{"compound": "AgZn6Ga2", "space_group": "#71", "method": "r2SCAN meta-GGA", "volume [Å³ per atom]": 16.4}
{"compound": "BaMgGa4", "space_group": "P6/mmm", "method": "r2SCAN meta-GGA", "volume [Å³ per atom]": 22.9}
{"compound": "Sr2CmSbO6", "space_group": "P21/c", "method": "r2SCAN meta-GGA", "volume [Å³ per atom]": 14.7}
{"compound": "Rb3TlPu2Se6", "space_group": "#12", "method": "r2SCAN+rVV10", "volume [Å³ per atom]": 32.1}
{"compound": "Sc2ZnAl3", "space_group": "P63/mmc", "method": "r2SCAN meta-GGA", "volume [Å³ per atom]": 17.6}
{"compound": "Na3GeSe3", "space_group": "P21/c", "method": "r2SCAN+rVV10", "volume [Å³ per atom]": 25.1}
{"compound": "Ca2Ag3Ge2", "space_group": "C2/m", "method": "r2SCAN meta-GGA", "volume [Å³ per atom]": 21.2}
{"compound": "C12H28O4P2Se4", "space_group": "#2", "method": "r2SCAN+rVV10", "volume [Å³ per atom]": 10.6}
{"compound": "NaRu2P2", "space_group": "#139", "method": "r2SCAN meta-GGA", "volume [Å³ per atom]": 15.5}
{"compound": "Na3Zn2SbO6", "space_group": "C2/m", "method": "r2SCAN meta-GGA", "volume [Å³ per atom]": 11.1}
{"compound": "Sr2Al3Ge", "space_group": "#166", "method": "r2SCAN meta-GGA", "volume [Å³ per atom]": 22.9}
{"compound": "(NH4)2ReF6", "space_group": "#164", "method": "r2SCAN+rVV10", "volume [Å³ per atom]": 8.3}